Q: What does r²SCAN+U give for VCO3 (space group R-3c)?
A: The net spin moment is 0.60 μB per atom.

Task: estimate the r²SCAN+U result for Zn2CoWO6 (space group R3).
Answer: net spin moment 0.00 μB per atom

Task: estimate the r²SCAN+rVV10 result for NiCrO3 (space group R-3).
Answer: net spin moment 0.00 μB per atom

Task: estimate the r2SCAN meta-GGA result for Ge2O3 (space group R-3).
Answer: net spin moment 0.00 μB per atom